Computed values

Formula  Case  Method  Remark  Result
amorphous InGaZnO4  96 O atoms, melt-quench model no. 8, without defects  r²SCAN with semicore states  such values missed their lab check; a learned potential made the glass  avg. ¹⁷O QCC magnitude (C_Q, all sites) 3.62 MHz; average magnitude of C_Q(¹⁷O) for the 48 O atoms bonded to 3 metals 4.61 MHz; average magnitude of C_Q(¹⁷O) for the 47 O atoms bonded to 4 metals 2.55 MHz
amorphous oxide with a metal composition of In:Ga:Zn = 1:1:4  84 O atoms, melt-quench model no. 1, without defects  r²SCAN with semicore states  such values missed their lab check; a learned potential made the glass  avg. ¹⁷O QCC magnitude (C_Q, all sites) 3.10 MHz; average magnitude of C_Q(¹⁷O) for the 26 O atoms bonded to 3 metals 4.53 MHz; average magnitude of C_Q(¹⁷O) for the 58 O atoms bonded to 4 metals 2.46 MHz
amorphous oxide with a metal composition of In:Ga:Zn = 2:2:1  98 O atoms, melt-quench model no. 3, without defects  r²SCAN with semicore states  such values missed their lab check; a learned potential made the glass  avg. ¹⁷O QCC magnitude (C_Q, all sites) 3.86 MHz; average magnitude of C_Q(¹⁷O) for the 54 O atoms bonded to 3 metals 4.92 MHz; average magnitude of C_Q(¹⁷O) for the 41 O atoms bonded to 4 metals 2.57 MHz; average magnitude of C_Q(¹⁷O) for the 3 O atoms bonded to 5 metals 2.42 MHz
amorphous oxide with a metal composition of In:Ga:Zn = 1:2:1  99 O atoms, melt-quench model no. 3, without defects  LAK on r²SCAN geometries  such values missed their lab check; a learned potential made the glass  avg. ¹⁷O QCC magnitude (C_Q, all sites) 3.79 MHz; average magnitude of C_Q(¹⁷O) for the 61 O atoms bonded to 3 metals 4.57 MHz; average magnitude of C_Q(¹⁷O) for the 38 O atoms bonded to 4 metals 2.52 MHz
amorphous oxide with a metal composition of In:Ga:Zn = 4:2:3  96 O atoms, melt-quench model no. 5, without defects  DFT (r2SCAN)  such values missed their lab check; a learned potential made the glass  avg. ¹⁷O QCC magnitude (C_Q, all sites) 3.37 MHz; average magnitude of C_Q(¹⁷O) for the 42 O atoms bonded to 3 metals 4.58 MHz; average magnitude of C_Q(¹⁷O) for the 53 O atoms bonded to 4 metals 2.43 MHz